DFT results

- In2VTe4 (P-3m1): r2SCAN+rVV10 volume 33.0 Å³/atom